First-principles data

## a single Sn adatom on α-cristobalite SiO2(101) with 2.4 OSiMe3 and 2.4 OH per nm², unreacted with the surface
r²SCAN+rVV10 results
remark: this method missed its lab check; an atom lies within the surface
adatom binding energy Eb, free-atom reference (positive = bound): 0.69 eV